Computed values

## transition state in the aqueous cleavage of the Si-Si bond of Si(SiH3)(OH)2-SiH3 (a cluster model of silicon) by water, no further explicit waters, etchant at 1 mol/L, direct path with no adduct; at this point: Si-O forms, Si-Si breaks and H transfer
B3LYP-D4/C-PCM results
Si-Si bond distance (bond to the leaving group): 3.144 Å
unsigned wavenumber of the imaginary mode: 214 1/cm
silicon–oxygen separation along the forming bond: 1.814 Å
attack angle relative to the bond to the leaving group: 75 °

## intermediate in the aqueous oxidation of the Si-Si bond of SiHF-Si on an edge of a ten-atom cage cut from silicon and capped with H, as on a (100) face (a cluster model of silicon) by H2O2 with NH3, 3 further explicit waters, etchant at 1 mol/L, its parts already together, multistep oxidation; at this point: adduct
B3LYP-D4/C-PCM results
Si-Si bond distance (bond to the leaving group): 2.374 Å
Si–O distance to the incoming group: 1.867 Å
new bond–leaving group bond angle: 83 °

## second transition state for H2O cleaving the Si-Si bond of the Si model cluster Si(SiH3)F2-SiH3 in water, 2 further explicit waters, in pure water, associative path; at this point: Si-Si breaks and 2 H transfers
B3LYP-D4/C-PCM results
Si-Si bond distance (bond to the leaving group): 3.422 Å
unsigned wavenumber of the imaginary mode: 88 1/cm

## second intermediate (Int2) in aqueous HF2⁻ cleavage of the Si-Si bond in the SiF3-Si(OH)3 silicon cluster model, 3 further explicit waters, etchant at 1 mol/L, associative path; at this point: adduct
B3LYP-D4/C-PCM results
Si-Si bond distance (bond to the leaving group): 2.388 Å

## transition state in the aqueous cleavage of the Si-Si bond of Si(OH)-Si at a corner of a ten-atom cage cut from silicon and capped with H, as on a (111) face (a cluster model of silicon) by acid hydrolysis with H3O⁺, 3 further explicit waters, etchant at 1 mol/L, direct path with no adduct; at this point: Si-O forms, Si-Si breaks and 3 H transfers
B3LYP-D4/C-PCM results
Si-Si bond distance (bond to the leaving group): 3.763 Å
unsigned wavenumber of the imaginary mode: 37 1/cm
silicon–oxygen separation along the forming bond: 1.692 Å
attack angle relative to the bond to the leaving group: 163 °

## first transition state in the aqueous oxidation of the Si-Si bond of Si(OH)3-SiH2BH3⁻ (a cluster model of boron-doped silicon) by HO2⁻, 3 further explicit waters, etchant at 1 mol/L, multistep oxidation; at this point: Si-O forms
B3LYP-D4/C-PCM results
remark: continuum solvation is poor at so high a charge
Si-Si bond distance (bond to the leaving group): 2.357 Å
unsigned wavenumber of the imaginary mode: 151 1/cm
silicon–oxygen separation along the forming bond: 2.335 Å
attack angle relative to the bond to the leaving group: 79 °

## the second intermediate in the aqueous cleavage of the Si-Si bond of Si(SiH3)F2-SiH3 (a cluster model of silicon) by water, 6 further explicit waters, in pure water, associative path; at this point: with the bond broken and a new group on the center
B3LYP-D4/C-PCM results
Si-Si bond distance (bond to the leaving group): 4.248 Å
Si–O distance to the incoming group: 1.617 Å
new bond–leaving group bond angle: 85 °

## second transition state in the aqueous cleavage of the Si-Si bond of Si(SiH3)2F-SiH3 (a cluster model of silicon) by HF with H3O⁺, 3 further explicit waters, etchant at 1 mol/L, its parts already together, associative path; at this point: Si-Si breaks and 3 H transfers
B3LYP-D4/C-PCM results
Si-Si bond distance (bond to the leaving group): 3.942 Å
unsigned wavenumber of the imaginary mode: 80 1/cm

## first-formed intermediate of Si-Si bond scission in SiF3-SiH2OH (cluster model of silicon) by F⁻ in aqueous solution, 3 further explicit waters, etchant at 1 mol/L, associative path; at this point: adduct
B3LYP-D4/C-PCM results
Si-Si bond distance (bond to the leaving group): 2.347 Å

## the first intermediate in the aqueous cleavage of the Si-Si bond of Si(OH)3-Si(SiH3)(GeH3)2 (a cluster model of SiGe) by HF2⁻, 3 further explicit waters, etchant at 1 mol/L, associative path; at this point: adduct
B3LYP-D4/C-PCM results
Si-Si bond distance (bond to the leaving group): 2.357 Å
Si–F distance to the incoming group: 1.826 Å
new bond–leaving group bond angle: 86 °

## first transition state in the aqueous oxidation of the Si-Si bond of Si(OH)3-Si(SiH3)(GeH3)2 (a cluster model of SiGe) by HO2⁻, 3 further explicit waters, etchant at 1 mol/L, multistep oxidation; at this point: Si-O forms and H transfer
B3LYP-D4/C-PCM results
Si-Si bond distance (bond to the leaving group): 2.342 Å
unsigned wavenumber of the imaginary mode: 108 1/cm
silicon–oxygen separation along the forming bond: 2.287 Å
attack angle relative to the bond to the leaving group: 77 °

## intermediate in the aqueous oxidation of the Si-Si bond of Si(NH2)3-SiH3 (a cluster model of silicon-rich nitride) by H2O2, 3 further explicit waters, etchant at 1 mol/L, multistep oxidation; at this point: adduct
B3LYP-D4/C-PCM results
Si-Si bond distance (bond to the leaving group): 2.374 Å
Si–O distance to the incoming group: 1.790 Å
new bond–leaving group bond angle: 87 °

## third intermediate in the aqueous cleavage of the Si-Si bond of Si(SiH3)2F-SiH3 (a cluster model of silicon) by NH2O⁻, 3 further explicit waters, etchant at 1 mol/L, associative path; at this point: with the bond broken and a new group on the center
B3LYP-D4/C-PCM results
Si-Si bond distance (bond to the leaving group): 4.589 Å

## third transition state in the aqueous cleavage of the Si-Si bond of SiH(SiH3)(OH)-SiH3 (a cluster model of silicon) by water (helped by NH3), 3 further explicit waters, etchant at 1 mol/L, associative path; at this point: H transfer
B3LYP-D4/C-PCM results
Si-Si bond distance (bond to the leaving group): 3.985 Å
unsigned wavenumber of the imaginary mode: 1060 1/cm

## the first transition state in the aqueous oxidation of the Si-Si bond of Si(OH)3-Si(SiH3)(GeH3)2 (a cluster model of SiGe) by H2O2, 3 further explicit waters, etchant at 1 mol/L, multistep oxidation; at this point: Si-O forms and H transfer
B3LYP-D4/C-PCM results
Si-Si bond distance (bond to the leaving group): 2.359 Å
unsigned wavenumber of the imaginary mode: 501 1/cm
silicon–oxygen separation along the forming bond: 2.017 Å
attack angle relative to the bond to the leaving group: 84 °

## the first transition state in the aqueous cleavage of the Si-Si bond of Si(OH)3-Si(GeH3)3 (a cluster model of SiGe) by HF2⁻, 3 further explicit waters, etchant at 1 mol/L, associative path; at this point: Si-F forms
B3LYP-D4/C-PCM results
Si-Si bond distance (bond to the leaving group): 2.331 Å
unsigned wavenumber of the imaginary mode: 155 1/cm
silicon–fluorine separation along the forming bond: 2.300 Å
attack angle relative to the bond to the leaving group: 78 °